Within hybrid DFT (HSE06), the K$_{Al}$ defect in wurtzite AlN [P6$_3$mc] (charge -1, spin 1/2, about Cs symmetry, nucleus: Al with 4 N at 1.87 to 1.90 Å, 4.48 Å from the atom with the most spin, mean of 2 alike) (remark: the isotropic part lacks core polarization) is found to have an aluminum-27 A-tensor principal value closest to zero of 3.26 MHz, an aluminum-27 A-tensor principal value ranked second by magnitude of 3.27 MHz and a largest-magnitude principal value of the ²⁷Al hyperfine tensor of 7.79 MHz.